{"compound": "P4₂/mnm IrO₂(100)/P4̄m2 AlInP₂(112) [zincblende (110)] interface", "method": "r²SCAN+rVV10 with HSE06 band edges", "remark": "this method failed a lab check: a barrier's change between two metals on one substrate", "electron Schottky barrier [eV]": 1.70, "hole Schottky barrier [eV]": 0.484}
{"compound": "P6₃/mmc Mg(101̄1)/C2/c LuNbO₄(110) interface", "method": "r²SCAN+rVV10 with HSE06 band edges", "remark": "this method failed a lab check: a barrier's change between two metals on one substrate", "electron Schottky barrier [eV]": 0.567, "hole Schottky barrier [eV]": 4.64}
{"compound": "Fm3̄m LaMg₃(100)/P6₃/mmc BN(0001) interface, lattice match 2", "method": "r²SCAN+rVV10 with HSE06 band edges", "remark": "this method failed a lab check: a barrier's change between two metals on one substrate", "electron Schottky barrier [eV]": 1.12, "hole Schottky barrier [eV]": 4.40}
{"compound": "Zn–Si(111) interface", "experiment": "Zn on Si: Schottky barrier for electrons 0.75 eV ((111) face, n-type, polycrystalline contact, C-V), Schottky barrier for holes 0.5 eV (p-type)", "method": "r²SCAN with HSE06 band edges", "electron Schottky barrier [eV]": 0.739, "hole Schottky barrier [eV]": 0.380}
{"compound": "Si-ended La₂SiO₅(010) with a Re(0001) overlayer", "method": "r²SCAN+rVV10 with HSE06 band edges", "electron Schottky barrier [eV]": 2.24}
{"compound": "Pm3̄m PdCu₃(100)/R3̄m MgCN₂(011̄2) interface", "method": "r²SCAN+rVV10 with HSE06 band edges", "remark": "this method failed a lab check: a barrier's change between two metals on one substrate", "electron Schottky barrier [eV]": 2.73, "hole Schottky barrier [eV]": 2.29}
{"compound": "Fd3̄m LiZn(100)/P4₂/mnm TiO₂(100) interface", "method": "r²SCAN+rVV10 with HSE06 band edges", "remark": "this method failed a lab check: a barrier's change between two metals on one substrate", "electron Schottky barrier [eV]": 0.468, "hole Schottky barrier [eV]": 2.91}
{"compound": "Cmcm Nb2B3(010) on R-3m RbHoS2(11-20)", "method": "r²SCAN+rVV10 with HSE06 band edges", "remark": "this method failed a lab check: a barrier's change between two metals on one substrate; 4f levels left out", "electron Schottky barrier [eV]": 0.556, "hole Schottky barrier [eV]": 2.60}
{"compound": "Im-3m Na(110) on I-42d CuAlSe2(101)", "method": "r²SCAN+rVV10 with HSE06 band edges", "remark": "this method failed a lab check: a barrier's change between two metals on one substrate", "electron Schottky barrier [eV]": 0.481, "hole Schottky barrier [eV]": 1.83}
{"compound": "Fm3̄m Pd(100)/P6₃/m Si₃N₄(101̄0) interface", "method": "r²SCAN+rVV10 with HSE06 band edges", "remark": "this method failed a lab check: a barrier's change between two metals on one substrate", "electron Schottky barrier [eV]": 4.17, "hole Schottky barrier [eV]": 1.62}
{"compound": "Im3̄m Cr(110)/Fm3̄m Mg₂Si(110) interface", "method": "r²SCAN+rVV10 with HSE06 band edges", "remark": "this method failed a lab check: a barrier's change between two metals on one substrate", "electron Schottky barrier [eV]": -0.260, "hole Schottky barrier [eV]": 0.798}
{"compound": "Fm3̄m Au(100)/I4mm BaSrTi₂O₆(110) [perovskite (100)] interface", "method": "r²SCAN+rVV10 with HSE06 band edges", "remark": "this method failed a lab check: a barrier's change between two metals on one substrate", "electron Schottky barrier [eV]": 0.298, "hole Schottky barrier [eV]": 3.01}